DFT results

The (110) surface of LaTaO4 (C2/c) (ending in LaO over O) was studied in DFT-r2SCAN, where its Δz of surface O (positive away from the slab center) equals 0.18 Å and its Δz of surface La (positive away from the slab center) equals -0.26 Å. The (110) surface of cubic inverse perovskite Ca3GeO (a half-occupied layer of Ca termination above CaGeO) was studied in DFT-r2SCAN (remark: The ionisation energy lies outside the usual range, so it may be wrong), where its surface energy per unit area equals 0.84 J/m2. Within DFT-r2SCAN, the (110) surface of BaMg12 (I4/mmm, no. 139) (BaMg2 termination above 2 Mg and, on the other side, 2 Mg termination above 2 Mg and 2 Mg) is found to have a surface energy γ̄ (mean of top and bottom surfaces) of 0.74 J/m2 and a mean tensile surface stress averaged over in-plane directions of 0.5 N/m. A missing oxygen atom (VO) in Bi2O3 (P21/c, no. 14) (site 4e at 0.22 0.56 0.57) was studied in r2SCAN with HSE06 band edges, where its PL FWHM (300 K, hole capture, initial charge 0) equals 0.53 eV. A carbon substitutional on oxygen (CO) in N6OP4 (Pnnm, no. 58) (in equilibrium with the phases into which the crystal would decompose) was studied in r2SCAN with HSE06 band edges, where its formation energy with the Fermi level at midgap equals 3.47 eV. The arsenic-nitrogen pair (As_N–N_i) in hexagonal GaN was studied in DFT-r2SCAN (remark: As_N–N_i(+3) has rearranged away from the named sites), where its Eb for As_N^{+} + N_i^{2+} → (As_N–N_i)^{3+} (energy released on pairing) equals 1.22 eV. A random alloy of Cd0.625Zn0.375S (P63mc) was studied in r2SCAN+rVV10, where its average Cd–S nearest-neighbor distance equals 2.52 Å and its average Zn–S nearest-neighbor distance equals 2.35 Å. Within r2SCAN+rVV10 on a learned potential's paths, In migration by the interstitial mechanism in luzonite-type In3GaAs4 (P-43m) (charge: 3, path: the easiest) is found to have a barrier height for migration of 0.73 eV. Within DFT-r2SCAN, the (100) surface of BiIrO4 (P21/c, no. 14) (O termination above Bi) is found to have a surface energy per unit area of 0.49 J/m2. Within r2SCAN+rVV10, a neutral missing hafnium atom (VHf) in 1T-HfSe2 (Hf-rich) is found to have a ΔEf of 7.53 eV. Within r2SCAN with HSE06 band edges, a missing oxygen atom (VO) in ordered inverse spinel Ga2MgO4 (P4122, no. 91) (site 8d at 0.01 0.26 0.75, in the growth that favours it most) (remark: further charges may be stable) is found to have an E_form at the VBM (q = +2) of -3.90 eV, an E_form at the VBM (q = +1) of -1.09 eV and an E_form at the VBM (q = 0) of 1.80 eV. Se3SiSn (P21/c, no. 14) was studied in r2SCAN+rVV10 with HSE06 band edges, where its p-type doping limit above the VBM equals 0.26 eV and its depth of the n-type pinning level below EC equals 0.80 eV. An isolated Cr impurity in O3RuSr (Pnma, no. 62) was studied in DFT-r2SCAN (remark: it replaces Ru; with a chemical potential of -1.27 eV for the replaced atom), where its enthalpy of solution from the pure element equals -4.88 eV. The (001) surface of AsErTe (Pnma, no. 62) (Er termination above Te) was studied in DFT-r2SCAN, where its Δz of surface Er (positive away from the slab center) equals -0.40 Å. A missing fluorine atom (VF) in AlBaF5 (P21/c, no. 14) (site 4e at 0.43 0.62 0.45) was studied in DFT-HSE06, where its donor level (+/0) above Ev equals 7.50 eV, its donor level (+/0) below Ec equals 2.18 eV, its acceptor level (0/-) above Ev equals 8.15 eV and its acceptor level (0/-) below Ec equals 1.53 eV. Within DFT-r2SCAN, the (110) surface of Co3FeS4 (P-43m, no. 215) (a half-occupied layer of Co2S2 termination above CoFeS2) is found to have a Δz of surface Co (positive away from the slab center) of -1.98 Å and a Δz of surface S (positive away from the slab center) of -0.25 Å.